rhombohedral Al1 Bi1 La1 O6 Ru1 in R3, at 12 GPa by rev-vdW-DF2 -> average DOS within approximately ±0.2 eV of the Fermi level 0.433 states/eV per atom, spin polarization ratio near the Fermi energy -82.66 %, largest atomic spin magnetic moment 0.716 μB
tetragonal Y-Ru-In compound Y3Ru2In in P4/mmm, (110) biaxial strain, ε∥ = +2%, ε⊥ = 0 by BEEF-vdW -> average DOS within approximately ±0.2 eV of the Fermi level 0.571 states/eV per atom, energy difference ΔE with respect to the unstrained lattice 8.823 meV/atom, mean in-plane stress (negative in compression) 3.147 GPa
tetragonal Zr-Ti-Ag compound ZrTiAg in I4mm by DFT (PBEsol) -> average DOS within approximately ±0.2 eV of the Fermi level 0.738 states/eV per atom, average electron speed at the Fermi level 3.185 10⁵ m/s, G_Hill 45.86 GPa, E_VRH 121.8 GPa, C11 179.2 GPa, C12 62.55 GPa
tetragonal Mo-Pt-Cu compound MoPt2Cu in P4/mmm by OFR2 -> average DOS within approximately ±0.2 eV of the Fermi level 0.527 states/eV per atom, average electron speed at the Fermi level 5.406 10⁵ m/s
tetragonal Rh-Cu compound RhCu in P4/mmm by DFT (r2SCAN) -> average DOS within approximately ±0.2 eV of the Fermi level 1.008 states/eV per atom, average electron speed at the Fermi level 3.897 10⁵ m/s, spin polarization ratio near the Fermi energy -48.30 %, largest atomic spin magnetic moment 0.860 μB, orientationally averaged unscreened plasma frequency 6.875 eV, basal-plane Drude plasma energy ħω_p 7.204 eV
MgTiGa2 in P4/mmm by DFT (r2SCAN) -> average DOS within approximately ±0.2 eV of the Fermi level 0.343 states/eV per atom, average electron speed at the Fermi level 5.675 10⁵ m/s
orthorhombic Nb-Mo compound Nb5Mo in Cmmm by revTPSS -> average DOS within approximately ±0.2 eV of the Fermi level 1.226 states/eV per atom
rhombohedral calcium copper fluoride CaCuF6 in R-3, (0001) biaxial strain, ε∥ = +1.6%, ε⊥ = 0 by r2SCAN+D3(BJ)-ATM (remark: doubtful: the average over energy may be far from the value at the Fermi level itself, and can even change the other way) -> average DOS within approximately ±0.2 eV of the Fermi level 0.655 states/eV per atom
rhombohedral lutetium zirconium nitride Lu2ZrN2 in R-3m by r2SCAN+rVV10 -> average DOS within approximately ±0.2 eV of the Fermi level 0.439 states/eV per atom
monoclinic Hf1 Se1 Te1 in C2/m, at 4 GPa by DFT-LDA -> average DOS within approximately ±0.2 eV of the Fermi level 0.207 states/eV per atom
orthorhombic zirconium titanium nitride Zr2TiN3 in Immm by hybrid DFT (HSE06) -> average DOS within approximately ±0.2 eV of the Fermi level 0.319 states/eV per atom
tetragonal magnesium lanthanum germanide MgLaGe2 in P4/mmm by optB88-vdW -> average DOS within approximately ±0.2 eV of the Fermi level 0.491 states/eV per atom, average electron speed at the Fermi level 7.053 10⁵ m/s
Mg3La in I4/mmm by DFT (r2SCAN) -> average DOS within approximately ±0.2 eV of the Fermi level 0.667 states/eV per atom
tetragonal zirconium nitride Zr4N3 in I4/mmm by DFT (r2SCAN) -> average DOS within approximately ±0.2 eV of the Fermi level 0.479 states/eV per atom
tetragonal Mg-Zr-Rh compound MgZrRh in P4/nmm by DFT-LDA -> average DOS within approximately ±0.2 eV of the Fermi level 0.549 states/eV per atom
tetragonal W-Rh compound WRh4 in I4/m by WC -> average DOS within approximately ±0.2 eV of the Fermi level 1.202 states/eV per atom